N diffusion along the coincidence interface of Mo(110) with Ta-terminated WC-type TaN(0001), matched at 15:14 surface cells, rotated by 0.4°, TaN strained by 1.4% and -0.7%
functional: DFT-PBEsol
remark: the same calculation in r2SCAN missed its lab check; an idealized interface
N_i migration barrier, [-111] direction: 2.47 eV
N_i migration barrier, [1-12] direction: 2.47 eV

grain-boundary diffusion of N along the Σ11 (113)[1-10] symmetric tilt boundary of fcc Ag
functional: RPBE
remark: the same calculation in r2SCAN missed its lab check
N_i migration barrier, [1-10] direction: 0.53 eV
N_i migration barrier, [33-2] direction: 0.69 eV

N diffusion along the Σ = 9 (221)[1-10] symmetric tilt boundary in body-centered cubic Mo
functional: RPBE
remark: the same calculation in r2SCAN missed its lab check
N_i migration barrier, [1-10] direction: 1.29 eV
N_i migration barrier, [11-4] direction: 2.03 eV